HSE06 gives B2 CoGa (Pm-3m) (+2.4% uniaxial strain along [001]) a calculated band gap of 0.00 eV.
HSE06 predicts that Tl2Te (P-3m1) (+4.5% biaxial strain in the (0001) plane) has a lattice constant c of 5.248 Å, a density of 7.744 g/cm³, a mean distance to the nearest neighbour of 3.301 Å, a shortest distance from Tl to its first shell of neighbours of 3.301 Å, a longest distance from Tl to its first shell of neighbours of 3.589 Å and a strain normal to the (0001) plane of -6.843 %.